Simulation summary

[PBE0@PBE] LaTa3O9 (C2/m), +2% uniaxial strain along [010], other dimensions held: theoretical min. direct gap = 4.979 eV